Relaxed structures from a DFT study of F on S's site in free-standing monolayer WS2 (2H) under 2% biaxial compression

They can include metastable forms and reference structures, such as a clean host or a free molecule. Learned potentials proposed many of the starting structures, and made any amorphous part.

A slab (FS71W36, charge +2, net moment 1 μB), relaxed in r2SCAN+rVV10:
108
Lattice="18.6395 0 0 -9.3197 16.1423 0 0 0 19" pbc="T T F"
S 0 1.793 7.863
S 3.118 1.814 7.895
S 6.218 1.798 7.942
S 12.425 1.802 7.941
S 15.526 1.811 7.893
S -1.573 4.484 7.893
S 1.576 4.48 7.894
S 4.667 4.489 7.94
S 13.97 4.489 7.942
S -3.112 7.172 7.94
S -0.002 7.174 7.927
S 3.116 7.175 7.943
S -1.553 9.865 7.944
S 1.558 9.862 7.943
S 6.22 12.547 7.943
S 9.319 12.545 7.941
S -6.216 12.551 7.941
S -3.107 12.551 7.944
S -0.002 12.555 7.945
S 3.111 12.555 7.943
S -7.777 15.226 7.896
S -4.661 15.245 7.925
S -1.551 15.25 7.944
S 1.555 15.245 7.944
S 4.66 15.246 7.93
S 7.781 15.229 7.893
S 9.319 1.798 7.952
S 7.771 4.489 7.958
S 10.872 4.485 7.957
S 6.219 7.173 7.958
S 9.317 7.174 7.964
S 12.424 7.177 7.958
S -4.666 9.862 7.952
S 4.662 9.863 7.952
S 7.77 9.862 7.957
S 10.873 9.858 7.958
W 0.002 0.003 9.444
W -1.551 2.69 9.442
W 1.55 2.688 9.444
W 3.085 0.015 9.488
W 6.203 0 9.522
W 9.323 0.001 9.533
W 12.433 0.008 9.523
W 15.56 0.013 9.488
W 4.652 2.691 9.52
W 7.763 2.693 9.539
W 10.877 2.689 9.539
W 13.994 2.688 9.52
W -3.1 5.372 9.519
W 0.004 5.352 9.487
W 3.1 5.371 9.52
W 6.21 5.377 9.541
W 9.324 5.38 9.549
W 12.426 5.382 9.541
W -4.655 8.067 9.538
W -1.555 8.063 9.522
W 1.551 8.061 9.522
W 4.663 8.068 9.539
W 7.765 8.074 9.549
W 10.872 8.068 9.549
W -6.216 10.767 9.539
W -3.11 10.757 9.533
W 0.005 10.758 9.529
W 3.107 10.764 9.533
W 6.216 10.761 9.539
W 9.322 10.763 9.542
W -7.771 13.458 9.52
W -4.666 13.458 9.523
W -1.556 13.456 9.529
W 1.556 13.45 9.529
W 4.671 13.455 9.523
W 7.772 13.465 9.52
F -0.003 1.794 10.696
S 3.053 1.8 11.074
S 6.198 1.79 11.113
S 9.319 1.791 11.123
S 12.446 1.794 11.114
S 15.591 1.797 11.075
S -1.528 4.435 11.073
S 1.53 4.432 11.075
S 4.645 4.476 11.115
S 7.763 4.482 11.13
S 10.88 4.478 11.131
S 13.992 4.476 11.112
S -0.002 7.141 11.093
S -3.095 7.158 11.114
S 3.098 7.162 11.112
S 6.209 7.17 11.131
S 9.318 7.174 11.137
S 12.434 7.174 11.13
S -4.66 9.865 11.123
S -1.549 9.857 11.112
S 1.553 9.853 11.114
S 4.656 9.866 11.123
S 7.767 9.873 11.132
S 10.875 9.869 11.13
S -6.218 12.572 11.114
S -3.112 12.559 11.113
S -0.002 12.555 11.114
S 3.116 12.563 11.114
S 6.223 12.569 11.113
S 9.319 12.57 11.114
S 1.564 15.246 11.113
S -7.796 15.29 11.074
S -4.689 15.262 11.096
S -1.56 15.25 11.113
S 4.689 15.263 11.092
S 7.801 15.293 11.077

A slab (FS71W36, charge +1), relaxed in r2SCAN+rVV10:
108
Lattice="18.6395 0 0 -9.3197 16.1423 0 0 0 19" pbc="T T F"
S 0.001 1.793 7.864
S 3.117 1.812 7.896
S 6.218 1.8 7.943
S 12.423 1.8 7.943
S 15.524 1.813 7.897
S -1.574 4.483 7.896
S 1.575 4.483 7.897
S 4.669 4.489 7.943
S 13.971 4.489 7.943
S -3.114 7.174 7.943
S 0 7.175 7.929
S 3.114 7.174 7.943
S -1.555 9.864 7.945
S 1.556 9.864 7.945
S -6.216 12.548 7.943
S 6.217 12.548 7.943
S 9.32 12.544 7.943
S -3.108 12.553 7.945
S 0 12.555 7.947
S 3.109 12.553 7.945
S -7.777 15.227 7.897
S -4.658 15.245 7.929
S -1.552 15.247 7.945
S 1.553 15.247 7.945
S 4.66 15.245 7.93
S 7.779 15.227 7.897
S 9.32 1.798 7.954
S 7.77 4.487 7.959
S 10.87 4.487 7.959
S 6.218 7.175 7.959
S 9.32 7.174 7.966
S 12.422 7.175 7.959
S -4.664 9.862 7.954
S 4.664 9.862 7.954
S 7.768 9.86 7.959
S 10.872 9.86 7.959
W 0.001 0.004 9.444
W -1.549 2.689 9.444
W 1.551 2.688 9.444
W 3.084 0.013 9.488
W 6.206 0.004 9.523
W 9.32 0.001 9.534
W 12.434 0.004 9.523
W 15.558 0.014 9.489
W 4.651 2.69 9.52
W 7.764 2.691 9.539
W 10.877 2.691 9.539
W 13.99 2.69 9.521
W -3.101 5.372 9.52
W 0 5.353 9.488
W 3.101 5.372 9.52
W 6.213 5.38 9.542
W 9.32 5.38 9.549
W 12.427 5.38 9.542
W -4.659 8.067 9.539
W -1.553 8.062 9.523
W 1.554 8.063 9.523
W 4.66 8.068 9.539
W 7.767 8.071 9.55
W 10.874 8.071 9.55
W -6.215 10.763 9.539
W -3.108 10.76 9.533
W 0 10.758 9.53
W 3.108 10.761 9.534
W 6.216 10.763 9.539
W 9.32 10.762 9.542
W -7.77 13.46 9.52
W -4.667 13.456 9.523
W -1.556 13.453 9.53
W 1.556 13.453 9.53
W 4.668 13.456 9.523
W 7.772 13.46 9.521
F 0 1.793 10.698
S 3.053 1.798 11.073
S 6.197 1.792 11.113
S 9.32 1.791 11.122
S 12.443 1.792 11.113
S 15.589 1.798 11.074
S -1.529 4.435 11.074
S 1.53 4.434 11.074
S 4.647 4.476 11.113
S 7.762 4.48 11.13
S 10.878 4.48 11.13
S 13.993 4.477 11.113
S 0 7.142 11.093
S -3.097 7.161 11.113
S 3.097 7.161 11.113
S 6.208 7.172 11.13
S 9.32 7.174 11.136
S 12.432 7.172 11.13
S -4.658 9.865 11.122
S -1.551 9.856 11.113
S 1.552 9.856 11.113
S 4.658 9.866 11.123
S 7.766 9.87 11.13
S 10.874 9.87 11.13
S -6.22 12.57 11.113
S -3.113 12.56 11.113
S 0 12.555 11.114
S 3.114 12.561 11.113
S 6.221 12.57 11.113
S 9.32 12.569 11.113
S -1.561 15.248 11.113
S 1.562 15.248 11.113
S -7.797 15.291 11.074
S -4.688 15.261 11.093
S 4.689 15.262 11.093
S 7.799 15.291 11.074

A slab (FS71W36, net moment 1 μB), relaxed in r2SCAN+rVV10:
108
Lattice="18.6395 0 0 -9.3197 16.1423 0 0 0 19" pbc="T T F"
S -0.005 1.79 7.906
S 3.157 1.782 7.85
S 6.236 1.792 7.931
S 15.532 1.806 7.941
S -1.575 4.456 7.94
S 1.569 4.532 7.851
S 4.68 4.495 7.922
S -0.009 7.177 7.942
S 3.117 7.194 7.932
S -7.801 15.24 7.94
S -4.661 15.235 7.942
S 7.778 15.238 7.941
S 9.328 1.794 7.958
S 12.427 1.796 7.96
S 7.782 4.489 7.954
S 10.88 4.488 7.971
S 13.979 4.485 7.97
S -3.112 7.164 7.972
S 6.225 7.184 7.954
S 9.328 7.179 7.974
S 12.428 7.175 7.981
S -4.664 9.862 7.98
S -1.56 9.862 7.966
S 1.551 9.869 7.953
S 4.665 9.871 7.959
S 7.774 9.868 7.971
S 10.875 9.866 7.981
S -3.112 12.549 7.966
S -6.224 12.555 7.973
S -0.003 12.553 7.961
S 3.106 12.555 7.958
S 6.216 12.554 7.96
S 9.321 12.553 7.97
S -1.55 15.24 7.953
S 1.553 15.244 7.957
S 4.659 15.244 7.95
W 1.603 2.717 9.358
W 3.087 0.019 9.495
W 6.21 0.005 9.524
W 9.319 -0.001 9.541
W 12.429 0 9.541
W 15.541 0.004 9.525
W 18.622 0.025 9.511
W 4.662 2.688 9.491
W 7.767 2.691 9.535
W 10.876 2.689 9.549
W 13.983 2.687 9.546
W 17.099 2.662 9.511
W 0.007 5.352 9.495
W 3.106 5.383 9.491
W 6.218 5.383 9.528
W -1.551 8.062 9.545
W 1.556 8.064 9.525
W 4.661 8.071 9.535
W -0.001 10.758 9.544
W 3.106 10.76 9.541
W 6.214 10.764 9.55
W -4.666 13.457 9.544
W -1.557 13.452 9.544
W 1.553 13.451 9.543
W 4.661 13.453 9.541
W 7.765 13.456 9.546
W -3.096 5.362 9.553
W 9.323 5.381 9.553
W 12.431 5.378 9.561
W -4.656 8.066 9.564
W 7.769 8.073 9.553
W 10.876 8.072 9.565
W -6.216 10.766 9.564
W -3.107 10.76 9.556
W 9.32 10.766 9.562
W -7.777 13.469 9.554
F -0.249 1.65 10.885
S 3.038 1.82 11.046
S 1.543 4.41 11.046
S 6.191 1.799 11.105
S 9.314 1.792 11.127
S 12.43 1.788 11.131
S 15.556 1.79 11.112
S -1.509 4.436 11.107
S 4.646 4.475 11.085
S 7.758 4.481 11.125
S 10.873 4.479 11.14
S 13.99 4.473 11.14
S 0.012 7.138 11.101
S -3.092 7.158 11.138
S 3.101 7.151 11.105
S 6.206 7.167 11.125
S 9.317 7.172 11.143
S 12.431 7.171 11.15
S -4.657 9.866 11.146
S -1.548 9.856 11.133
S 1.554 9.851 11.121
S 4.656 9.859 11.127
S 7.762 9.866 11.14
S 10.872 9.869 11.15
S -6.219 12.575 11.138
S -3.111 12.564 11.133
S -0.001 12.554 11.128
S 3.107 12.554 11.126
S 6.211 12.561 11.131
S 9.316 12.569 11.14
S 1.553 15.245 11.126
S -7.785 15.307 11.107
S -4.685 15.273 11.101
S -1.564 15.252 11.121
S 4.671 15.251 11.119
S 7.776 15.266 11.112

A slab (FS71W36, net moment 1 μB), relaxed in r2SCAN+rVV10:
108
Lattice="18.6395 0 0 -9.3197 16.1423 0 0 0 19" pbc="T T F"
S 15.482 1.781 7.846
S -1.567 4.533 7.846
S 0.007 1.789 7.911
S 12.401 1.791 7.925
S 1.577 4.455 7.944
S 10.854 4.49 7.95
S 13.958 4.496 7.914
S -3.118 7.197 7.925
S 0.01 7.178 7.939
S 12.412 7.188 7.95
S 4.662 15.234 7.94
S 7.804 15.24 7.946
S 3.106 1.806 7.953
S 6.208 1.796 7.968
S 9.307 1.795 7.958
S 4.659 4.484 7.978
S 7.756 4.487 7.974
S 3.112 7.163 7.976
S 6.21 7.175 7.985
S 9.308 7.181 7.974
S -4.668 9.876 7.958
S -1.552 9.872 7.95
S 1.561 9.863 7.965
S 4.666 9.862 7.982
S 7.765 9.868 7.985
S 10.864 9.873 7.975
S 3.112 12.549 7.965
S -6.219 12.558 7.969
S -3.11 12.559 7.961
S 0.001 12.555 7.96
S 6.227 12.556 7.977
S 9.319 12.556 7.979
S -7.778 15.24 7.954
S -4.662 15.247 7.962
S -1.558 15.246 7.961
S 1.548 15.241 7.951
W 17.034 2.719 9.355
W 0.015 0.028 9.522
W 3.096 0.006 9.539
W 6.209 0.001 9.549
W 9.32 0 9.541
W 12.429 0.006 9.52
W 15.552 0.02 9.495
W 1.537 2.664 9.52
W 10.871 2.691 9.531
W 13.975 2.689 9.484
W -3.107 5.385 9.483
W -0.008 5.354 9.494
W 12.421 5.384 9.521
W -4.662 8.072 9.531
W -1.557 8.066 9.52
W 1.55 8.063 9.544
W -3.107 10.761 9.541
W 0 10.759 9.542
W -4.663 13.455 9.55
W -1.554 13.452 9.545
W 1.556 13.453 9.543
W 4.665 13.458 9.545
W 4.655 2.687 9.557
W 7.762 2.69 9.553
W 3.095 5.363 9.56
W 6.208 5.379 9.567
W 9.315 5.382 9.552
W 4.656 8.066 9.567
W 7.763 8.073 9.569
W 10.87 8.074 9.552
W -6.215 10.765 9.554
W 3.107 10.761 9.556
W 6.215 10.767 9.568
W 9.318 10.767 9.568
W -7.767 13.458 9.558
W 7.776 13.471 9.561
F 0.239 1.657 10.891
S 15.597 1.824 11.042
S -1.547 4.412 11.042
S 3.08 1.794 11.124
S 6.21 1.79 11.139
S 9.328 1.793 11.127
S 12.448 1.801 11.099
S 1.504 4.44 11.112
S 4.649 4.476 11.148
S 7.769 4.48 11.143
S 10.883 4.481 11.12
S 13.992 4.477 11.077
S -0.015 7.14 11.098
S -3.102 7.152 11.099
S 3.089 7.161 11.141
S 9.324 7.172 11.143
S 12.434 7.166 11.12
S -4.655 9.857 11.127
S -1.554 9.85 11.118
S 1.546 9.857 11.132
S 4.655 9.867 11.148
S 10.878 9.865 11.144
S -6.211 12.559 11.14
S -3.105 12.553 11.13
S 0.002 12.554 11.127
S 3.109 12.565 11.133
S 6.216 12.577 11.142
S 9.321 12.569 11.149
S -1.551 15.245 11.13
S -7.78 15.269 11.125
S -4.67 15.251 11.131
S 1.565 15.253 11.119
S 4.682 15.276 11.099
S 7.78 15.31 11.114
S 6.209 7.172 11.154
S 7.766 9.869 11.154

A slab (FS71W36, charge +1), relaxed in HSE06:
108
Lattice="18.5744 0 0 -9.2872 16.0859 0 0 0 19" pbc="T T F"
S 0.001 1.788 7.877
S 3.104 1.807 7.906
S 6.194 1.794 7.944
S 12.381 1.794 7.942
S 15.472 1.807 7.904
S -1.568 4.465 7.904
S 1.569 4.465 7.905
S 4.651 4.473 7.945
S 13.923 4.473 7.943
S -3.102 7.148 7.943
S 0 7.147 7.931
S 3.103 7.148 7.943
S -1.55 9.829 7.942
S 1.55 9.829 7.942
S -6.196 12.506 7.944
S -3.099 12.51 7.943
S 0 12.511 7.942
S 3.099 12.51 7.941
S 6.197 12.506 7.943
S 9.288 12.502 7.944
S -7.752 15.176 7.905
S -4.645 15.193 7.932
S -1.548 15.195 7.942
S 1.548 15.195 7.941
S 4.646 15.193 7.93
S 7.754 15.176 7.904
S 9.287 1.792 7.951
S 7.742 4.472 7.957
S 10.833 4.472 7.956
S 6.196 7.149 7.957
S 9.287 7.149 7.962
S 12.379 7.15 7.956
S -4.648 9.828 7.951
S 4.648 9.828 7.951
S 7.742 9.826 7.957
S 10.833 9.826 7.957
W 0.001 0.003 9.452
W 3.073 0.013 9.492
W 6.185 0.004 9.519
W 9.287 0.001 9.525
W 12.39 0.004 9.517
W 15.502 0.013 9.49
W -1.545 2.68 9.452
W 1.546 2.68 9.453
W 4.635 2.681 9.52
W 7.737 2.682 9.533
W 10.838 2.682 9.531
W 13.94 2.681 9.518
W 0 5.336 9.491
W -3.091 5.354 9.518
W 3.091 5.354 9.519
W 6.191 5.362 9.536
W 9.287 5.362 9.541
W 12.384 5.361 9.535
W -4.643 8.04 9.532
W -1.548 8.035 9.518
W 1.548 8.035 9.518
W 4.643 8.04 9.532
W 7.739 8.043 9.541
W 10.835 8.043 9.541
W -6.194 10.726 9.532
W -3.097 10.723 9.525
W 0 10.721 9.521
W 3.097 10.723 9.525
W 6.194 10.726 9.532
W 9.287 10.725 9.535
W -7.743 13.413 9.519
W -4.651 13.409 9.519
W -1.55 13.406 9.521
W 1.551 13.406 9.52
W 4.651 13.409 9.517
W 7.744 13.413 9.518
F 0 1.788 10.703
S 3.049 1.792 11.073
S 6.179 1.785 11.104
S 9.288 1.784 11.11
S 12.397 1.785 11.102
S 15.526 1.791 11.072
S -1.528 4.425 11.073
S 1.528 4.425 11.073
S 4.634 4.463 11.106
S 7.736 4.465 11.118
S 10.839 4.465 11.118
S 13.941 4.462 11.105
S -3.087 7.139 11.103
S 0 7.121 11.086
S 3.087 7.139 11.104
S 6.187 7.148 11.118
S 9.287 7.149 11.123
S 12.388 7.147 11.118
S -4.641 9.831 11.11
S -1.545 9.823 11.101
S 1.546 9.824 11.1
S 4.641 9.832 11.11
S 7.738 9.835 11.118
S 10.836 9.835 11.118
S -6.196 12.523 11.104
S -3.1 12.516 11.101
S 0.001 12.511 11.099
S 3.101 12.517 11.1
S 6.196 12.524 11.103
S 9.287 12.523 11.105
S -7.767 15.231 11.073
S -4.668 15.206 11.087
S -1.554 15.194 11.101
S 1.556 15.194 11.1
S 4.669 15.207 11.085
S 7.767 15.231 11.072

A slab (FS71W36, charge -1), relaxed in r2SCAN+rVV10:
108
Lattice="18.6395 0 0 -9.3197 16.1423 0 0 0 19" pbc="T T F"
S -0.017 1.782 7.819
S 3.142 1.786 7.858
S 6.231 1.792 7.94
S 1.565 4.518 7.857
S 4.68 4.495 7.93
S -0.011 7.178 7.947
S 3.115 7.19 7.94
S -4.663 15.233 7.948
S 9.329 1.795 7.973
S 12.434 1.795 7.976
S 15.568 1.816 7.994
S -1.57 4.43 7.971
S 7.782 4.489 7.968
S 10.884 4.487 7.99
S 13.983 4.485 7.992
S -3.109 7.152 7.994
S 6.226 7.185 7.968
S 9.33 7.18 7.992
S 12.431 7.174 8.001
S -4.666 9.86 7.999
S -1.563 9.86 7.98
S 1.551 9.869 7.964
S 4.667 9.871 7.972
S 7.775 9.871 7.99
S 10.875 9.868 8.002
S -3.115 12.549 7.981
S -6.233 12.563 7.995
S -0.003 12.553 7.972
S 3.109 12.557 7.973
S 6.219 12.56 7.976
S 9.323 12.557 7.992
S -1.55 15.241 7.964
S 1.557 15.246 7.973
S 4.668 15.249 7.969
S -7.821 15.257 7.972
S 7.803 15.264 7.994
W 1.532 2.678 9.341
W 3.093 0.025 9.499
W 6.206 0.005 9.533
W 4.654 2.691 9.495
W 7.763 2.689 9.547
W 0.015 5.356 9.498
W 3.104 5.375 9.495
W 6.215 5.381 9.538
W 1.554 8.062 9.532
W 4.657 8.068 9.547
W 9.318 0 9.553
W 12.432 -0.001 9.558
W 15.539 0.003 9.556
W 0.002 0.135 9.551
W -1.434 2.624 9.551
W 10.878 2.686 9.566
W 13.978 2.693 9.566
W 9.323 5.38 9.569
W 12.434 5.377 9.581
W 15.541 5.352 9.577
W -4.652 8.064 9.583
W -1.547 8.059 9.558
W 7.768 8.073 9.569
W 10.877 8.073 9.585
W -6.215 10.771 9.584
W -3.108 10.76 9.572
W -0.001 10.758 9.556
W 3.106 10.76 9.553
W 6.212 10.767 9.566
W 9.321 10.769 9.582
W 7.769 13.448 9.566
W -4.667 13.462 9.559
W -1.557 13.452 9.556
W 1.552 13.451 9.555
W 4.663 13.457 9.558
W 10.853 13.473 9.578
S 3.005 1.826 11.04
S 1.53 4.38 11.039
S 6.18 1.8 11.113
S 9.31 1.791 11.139
S 15.57 1.798 11.122
S -1.482 4.423 11.127
S 4.639 4.472 11.092
S 7.753 4.479 11.136
S 0.016 7.133 11.111
S 3.096 7.141 11.112
S 6.203 7.165 11.136
S 1.554 9.848 11.13
S -1.546 9.855 11.146
S 4.653 9.857 11.139
S -3.111 12.566 11.146
S -0.002 12.553 11.139
S 3.106 12.553 11.138
S 1.552 15.245 11.138
S 4.668 15.25 11.143
S -7.784 15.336 11.128
S -4.687 15.28 11.112
S -1.567 15.254 11.13
S 7.788 15.274 11.123
F -0.385 1.568 11.181
S 12.431 1.786 11.152
S 10.872 4.477 11.156
S 13.992 4.47 11.165
S -3.084 7.153 11.156
S 9.315 7.171 11.158
S 12.432 7.17 11.169
S -4.655 9.867 11.163
S 7.76 9.866 11.157
S 10.873 9.871 11.169
S -6.22 12.584 11.156
S 6.209 12.562 11.152
S 9.314 12.571 11.165

A slab (FS71W36, charge -2, net moment 1 μB), relaxed in r2SCAN+rVV10:
108
Lattice="18.6395 0 0 -9.3197 16.1423 0 0 0 19" pbc="T T F"
S 0.005 1.796 7.762
S 3.15 1.783 7.84
S 1.567 4.526 7.839
S 6.233 1.791 7.932
S 4.682 4.496 7.916
S -0.014 7.174 7.939
S 3.115 7.192 7.932
S -4.667 15.233 7.94
S 9.332 1.796 7.97
S 12.439 1.793 7.97
S 15.564 1.815 7.991
S -1.579 4.406 7.978
S 7.782 4.488 7.962
S 10.882 4.488 7.985
S 13.981 4.487 7.99
S -3.109 7.158 7.978
S 6.225 7.185 7.962
S 9.331 7.18 7.987
S 12.43 7.175 7.996
S -4.665 9.861 7.992
S -1.563 9.861 7.973
S 1.55 9.871 7.957
S 4.669 9.873 7.97
S 7.775 9.87 7.986
S 10.876 9.867 7.997
S -3.115 12.548 7.973
S -6.228 12.561 7.978
S -0.002 12.554 7.966
S 3.109 12.558 7.968
S 6.219 12.565 7.971
S 9.324 12.554 7.991
S -1.549 15.239 7.958
S 1.558 15.246 7.968
S -7.846 15.261 7.979
S 4.67 15.251 7.962
S 7.802 15.261 7.991
W 1.542 2.684 9.316
W 3.087 0.03 9.486
W 6.204 0.003 9.525
W 9.318 -0.001 9.548
W -0.033 0.191 9.544
W -1.403 2.565 9.544
W 4.654 2.691 9.484
W 7.762 2.688 9.541
W 0.016 5.349 9.486
W 3.104 5.374 9.483
W 6.214 5.381 9.531
W 1.552 8.062 9.524
W 4.656 8.067 9.541
W -0.003 10.759 9.549
W 3.105 10.759 9.548
W -1.556 13.45 9.549
W 15.536 0.001 9.555
W 10.883 2.685 9.562
W 13.975 2.697 9.564
W 9.32 5.381 9.564
W 12.432 5.378 9.577
W 15.534 5.37 9.569
W -4.647 8.065 9.577
W -1.551 8.058 9.551
W 7.767 8.071 9.564
W 10.878 8.073 9.58
W -6.211 10.774 9.578
W -3.107 10.761 9.565
W 6.214 10.772 9.562
W 9.321 10.767 9.577
W 7.77 13.443 9.564
W -4.669 13.46 9.552
W 1.552 13.451 9.551
W 4.663 13.461 9.555
W 10.865 13.457 9.57
W 3.116 16.14 9.555
S 3.004 1.827 11.025
S 1.531 4.378 11.025
S 6.177 1.798 11.104
S 9.311 1.792 11.132
S 15.561 1.794 11.133
S -1.491 4.4 11.105
S 4.637 4.47 11.083
S 7.751 4.477 11.13
S 0.015 7.124 11.099
S 3.093 7.14 11.104
S 6.2 7.163 11.13
S 1.551 9.846 11.124
S -1.546 9.853 11.14
S 4.654 9.857 11.132
S -3.112 12.566 11.14
S -0.002 12.553 11.135
S 3.104 12.553 11.135
S 1.551 15.244 11.135
S -7.807 15.34 11.105
S -4.695 15.282 11.1
S -1.57 15.252 11.124
S 4.67 15.251 11.146
S 7.781 15.269 11.133
F -0.373 1.577 11.238
S 12.435 1.784 11.152
S 10.87 4.478 11.153
S 13.993 4.476 11.157
S -3.082 7.159 11.158
S 9.316 7.171 11.154
S 12.433 7.172 11.163
S -4.654 9.868 11.158
S 7.76 9.865 11.153
S 10.875 9.87 11.164
S -6.214 12.583 11.158
S 6.209 12.567 11.152
S 9.32 12.569 11.157

A slab (FS71W36, charge -2, net moment 1 μB), relaxed in r2SCAN+rVV10:
108
Lattice="18.6395 0 0 -9.3197 16.1423 0 0 0 19" pbc="T T F"
S 0 1.771 7.684
S 3.13 1.784 7.785
S 15.509 1.785 7.786
S -1.58 4.482 7.754
S 1.579 4.482 7.754
S 4.674 4.486 7.837
S 13.965 4.486 7.838
S -3.117 7.18 7.833
S 0 7.18 7.812
S 3.116 7.18 7.833
S -1.558 9.874 7.848
S 1.557 9.874 7.847
S 6.22 1.791 7.85
S 9.32 1.795 7.869
S 12.419 1.791 7.85
S 7.771 4.485 7.868
S 10.868 4.485 7.869
S 6.22 7.179 7.868
S 9.32 7.179 7.882
S 12.419 7.179 7.869
S -4.669 9.871 7.87
S 4.668 9.871 7.87
S 7.77 9.871 7.887
S 10.869 9.871 7.888
S -6.225 12.568 7.875
S -3.112 12.557 7.866
S 0 12.559 7.861
S 3.112 12.557 7.866
S 6.224 12.568 7.875
S 9.32 12.56 7.892
S -4.672 15.242 7.855
S -1.555 15.245 7.863
S 1.554 15.245 7.863
S 4.671 15.242 7.855
S -7.84 15.277 7.915
S 7.84 15.277 7.916
W -1.515 2.65 9.277
W 1.515 2.65 9.276
W 0 5.339 9.345
W 3.095 0.024 9.425
W 6.204 0.001 9.44
W 9.319 -0.001 9.449
W 12.435 0.001 9.44
W 15.544 0.024 9.425
W 4.648 2.689 9.412
W 7.759 2.688 9.45
W 13.991 2.689 9.413
W -3.098 5.369 9.395
W 3.097 5.369 9.395
W 6.209 5.378 9.443
W 12.43 5.378 9.443
W -4.653 8.066 9.444
W -1.552 8.063 9.413
W 1.552 8.063 9.413
W 4.652 8.066 9.443
W -3.105 10.76 9.446
W 0 10.758 9.436
W 3.104 10.76 9.446
W -1.555 13.451 9.447
W 1.555 13.451 9.447
W 0 0.217 9.523
W 10.88 2.688 9.45
W 9.319 5.379 9.459
W 7.763 8.072 9.465
W 10.876 8.072 9.465
W -6.211 10.772 9.464
W 6.21 10.772 9.464
W 9.319 10.768 9.475
W 7.771 13.449 9.473
W 10.867 13.449 9.473
W -4.663 13.459 9.453
W 4.663 13.459 9.453
S -1.504 4.387 10.931
S 1.503 4.386 10.93
S 3.014 1.82 10.972
S 6.183 1.796 11.023
S 9.319 1.793 11.033
S 12.456 1.796 11.023
S 15.625 1.82 10.973
S 4.63 4.476 11.001
S 7.756 4.48 11.036
S 10.883 4.48 11.036
S 14.009 4.476 11.001
S -3.082 7.143 11.005
S 0 7.116 10.964
S 3.081 7.143 11.004
S 6.198 7.166 11.035
S 9.319 7.171 11.047
S 12.441 7.166 11.036
S -1.547 9.844 11.017
S 1.546 9.844 11.017
S -4.65 9.857 11.035
S 4.65 9.857 11.034
S 0 12.548 11.027
S -3.105 12.555 11.034
S 3.105 12.555 11.034
S -1.562 15.248 11.028
S 1.561 15.248 11.028
S -7.775 15.283 11.033
S -4.681 15.268 11.023
S 4.681 15.268 11.023
S 7.775 15.283 11.033
S 7.76 9.866 11.052
S 10.879 9.866 11.052
S -6.207 12.568 11.054
S 6.206 12.567 11.053
S 9.319 12.567 11.061
F -0.002 1.331 11.316

A slab (FS71W36, charge +1), relaxed in HSE06:
108
Lattice="18.5744 0 0 -9.2872 16.0859 0 0 0 19" pbc="T T F"
S -0.003 1.785 7.872
S 3.102 1.806 7.902
S 6.194 1.792 7.946
S 12.376 1.791 7.946
S 15.467 1.806 7.901
S -1.571 4.465 7.9
S 1.568 4.464 7.901
S 4.651 4.472 7.944
S 13.919 4.472 7.943
S -3.105 7.149 7.944
S -0.002 7.148 7.933
S 3.101 7.149 7.946
S -1.551 9.829 7.949
S -6.196 12.503 7.945
S -3.098 12.509 7.949
S 6.191 12.503 7.947
S 9.285 12.499 7.944
S -7.753 15.173 7.901
S -4.645 15.191 7.933
S 4.641 15.19 7.934
S 7.749 15.172 7.902
S 9.285 1.79 7.957
S 7.74 4.47 7.961
S 10.829 4.47 7.96
S 6.194 7.149 7.961
S 9.285 7.148 7.967
S 12.376 7.149 7.959
S -4.649 9.827 7.955
S 1.548 9.829 7.95
S 4.644 9.827 7.958
S 7.738 9.824 7.961
S 10.832 9.824 7.96
S -0.002 12.51 7.953
S 3.094 12.508 7.951
S -1.549 15.193 7.95
S 1.544 15.192 7.951
W 18.572 0 9.447
W 1.542 2.678 9.448
W 17.026 2.679 9.447
W 3.07 0.012 9.489
W 6.182 0.003 9.523
W 9.285 0 9.534
W 12.388 0.003 9.523
W 15.5 0.012 9.489
W 4.632 2.68 9.518
W 7.734 2.681 9.537
W 10.836 2.681 9.537
W 13.937 2.679 9.518
W -0.002 5.333 9.489
W 3.089 5.352 9.518
W 6.189 5.36 9.539
W 9.285 5.36 9.546
W 12.381 5.36 9.537
W 15.481 5.353 9.517
W -1.55 8.033 9.521
W 1.546 8.033 9.523
W 4.641 8.038 9.538
W 7.737 8.042 9.546
W 10.833 8.042 9.545
W 13.929 8.039 9.535
W -3.099 10.722 9.532
W -0.002 10.719 9.531
W 3.095 10.722 9.534
W 6.192 10.724 9.538
W 9.285 10.723 9.538
W 12.378 10.724 9.535
W -4.653 13.408 9.522
W -1.553 13.405 9.531
W 1.548 13.405 9.531
W 4.649 13.407 9.523
W 7.741 13.411 9.518
W 10.829 13.411 9.517
F -0.004 1.785 10.698
S 3.044 1.791 11.07
S 6.174 1.785 11.107
S 9.285 1.785 11.117
S 12.396 1.785 11.107
S 15.525 1.791 11.069
S -1.53 4.422 11.069
S 1.525 4.422 11.07
S 4.63 4.46 11.106
S 7.733 4.464 11.123
S 10.838 4.464 11.122
S 13.94 4.461 11.105
S -3.09 7.135 11.105
S -0.002 7.116 11.087
S 3.085 7.135 11.107
S 6.185 7.146 11.123
S 9.286 7.148 11.128
S 12.386 7.146 11.121
S -4.644 9.829 11.114
S -1.549 9.82 11.108
S 1.544 9.82 11.109
S 4.64 9.829 11.117
S 7.737 9.834 11.123
S 10.834 9.834 11.121
S -6.2 12.523 11.105
S -3.105 12.515 11.108
S -0.002 12.51 11.11
S 3.101 12.516 11.11
S 6.196 12.523 11.107
S 9.286 12.523 11.105
S -7.77 15.23 11.069
S -4.673 15.206 11.088
S -1.559 15.194 11.109
S 1.554 15.194 11.109
S 4.669 15.207 11.089
S 7.765 15.231 11.07
